[DFT-PBE] cubic Hf1 O1 S1 (space group P213, no. 198): calculated minimum direct band gap = 3.57 eV
[r2SCAN+rVV10] CsCuCoS2 (space group I-4m2): magnetization M = 0.00 μB per atom
[DFT (r2SCAN)] Sc3ZnN (space group Pm-3m): shear modulus μ = 92 GPa, Young's modulus of elasticity = 217 GPa
[DFT (r2SCAN)] cubic F1 O1 Sn2 Sr6 (space group Fm-3m, no. 225): calculated density = 4.77 g/cm3, energy relative to the most stable decomposition products = 111 meV per atom, energy of cohesion = 3.70 eV/atom, density of states at the Fermi level = 0.43 per eV per atom